Simulation summary

Ru3Al in P63/mmc was studied in r2SCAN, where its cell volume per atom equals 14 Å³/atom.
Within r2SCAN+rVV10, Mg2Zn16P6Se9 in F222 is found to have an incompressibility of 71 GPa.
The K interstitial (K_i) in beta′-molybdenum trioxide was studied in a hydrogen-like model (on r2SCAN's band mass) (remark: a hydrogen-like estimate), where its E_C − E_D equals 0.01 eV and its ionisation energy of the defect's deepest level with respect to the closer band edge equals 0.01 eV.
alpha-sodium aluminate was studied in HSE06, where its calculated VBM–CBM gap equals 6.8 eV.
YZrNi2 in Amm2 was studied in r2SCAN, where its shear modulus G equals 28 GPa and its E equals 76 GPa.
Cu2GeO3 in Pma2 was studied in r2SCAN, where its incompressibility equals 55 GPa.
Mg24HgZn7O32 in P4/mmm was studied in r2SCAN, where its density equals 4.74 g/cm3, its decomposition energy ΔE_d (compound minus competing phases) equals 48 meV/atom and its cohesive energy equals 4.78 eV atom⁻¹.
MnAu3Sn4 in P63mc was studied in r2SCAN, where its shear modulus G equals 20 GPa and its E equals 57 GPa.
ThZnSbN in P4/nmm was studied in HSE06, where its calculated lowest direct bandgap equals 0.42 eV and its calculated band gap including spin-orbit coupling equals 0.13 eV.
La6Zr21C26 in Fm-3m was studied in r2SCAN, where its shear modulus G equals 118 GPa and its E equals 288 GPa.
Within r2SCAN+U+rVV10, LiCuO2 in P-1 (no spin) is found to have an E_f of -1.2 eV atom⁻¹.
Mg8ZnMo15O32 in Cm was studied in r2SCAN+U, where its density equals 5.46 g/cm3 and its decomposition energy ΔE_d (compound minus competing phases) equals 15 meV/atom.
Within HSE06, Ba2TiPoO6 in Fm-3m is found to have a calculated lowest direct bandgap of 3.38 eV and a calculated band gap including spin-orbit coupling of 2.56 eV.
Within r2SCAN+rVV10, Er10ZrCoNi7Bi11 in P1 is found to have a density of 10.87 g/cm3, a decomposition energy ΔE_d (compound minus competing phases) of 33 meV/atom and a density of states at the Fermi level of 0.08 per eV per atom.
LiNbO3-type zinc metagermanate was studied in DD-r2SCANH with spin-orbit coupling, where its excess of the smallest direct bandgap over the fundamental bandgap at the DD-r2SCANH level equals 0.00 eV.
Within HSE06, Hf7O13(TeO3) in P1 is found to have a calculated band gap including spin-orbit coupling of 4.71 eV.
ReGeSb in P4/nmm was studied in PBEsol, where its E_f equals 0.3 eV atom⁻¹.
Y2(CN2)NCl in Cmmm was studied in r2SCAN, where its density equals 4.05 g/cm3, its decomposition energy ΔE_d (compound minus competing phases) equals -15 meV/atom and its cohesive energy equals 6.08 eV atom⁻¹.
Within r2SCAN+rVV10, Cs6Ta5NbBrF35 in P1 is found to have a decomposition energy ΔE_d (compound minus competing phases) of 12 meV/atom.
Within G₀W₀@r2SCAN, aluminum antimonate (AlSbO4) in I41md is found to have a calculated E_g,dir − E_g (G0W0, no excitonic effects) of 0.00 eV.
the V2CSe2 (0001) surface in P-3m1 was studied in r2SCAN, where its workfunction equals 5.1 eV.
Within HSE06, BaSr3Ti2O8 in P4mm is found to have a cell volume per atom of 14 Å³/atom.
double perovskite YNMO was studied in r2SCAN+U, where its shear modulus G equals 93 GPa and its E equals 240 GPa.
Within r2SCAN, the Sr2Sc2O5 (010) surface in Ima2 is found to have an E_vac − E_VBM of 5.3 eV.
TaNiAs2 in P63/mmc was studied in r2SCAN, where its E_f equals -0.5 eV atom⁻¹.
Within r2SCAN, TiTa2Bi in P4/nmm is found to have a net spin moment of 0.0 μB/atom.
Within r2SCAN+rVV10, Ag2Te in Cc (no spin) is found to have an E_f of 0.0 eV atom⁻¹. As measured, Ag2Te (monoclinic, P21/c) has a formation enthalpy of -36 kJ/mol (298 K).
BaRe2P2 in I4/mmm was studied in r2SCAN, where its density equals 9.28 g/cm3, its decomposition energy ΔE_d (compound minus competing phases) equals 48 meV/atom, its cohesive energy equals 5.41 eV atom⁻¹ and its density of states at the Fermi level equals 0.62 per eV per atom.
UW23N48 in C222 was studied in r2SCANh, where its density equals 5.69 g/cm3 and its decomposition energy ΔE_d (compound minus competing phases) equals 247 meV/atom.
B on the C site (B_C) in GeSi3C4 in I-42m was studied in the study of a defect (r2SCAN+rVV10, against HSE06's band edges, with one trapped carrier's self-interaction removed), where its defect formation energy for a midgap Fermi level, minimized over the allowed atomic chemical potentials equals 2.06 eV.
MgHf2ZnAl8 in Pmm2 was studied in r2SCAN, where its cell volume per atom equals 17 Å³/atom.
RbHf2Zr3N6 in P-6m2 was studied in r2SCAN, where its density equals 8.37 g/cm3, its cohesive energy equals 6.67 eV atom⁻¹ and its density of states at the Fermi level equals 0.18 per eV per atom.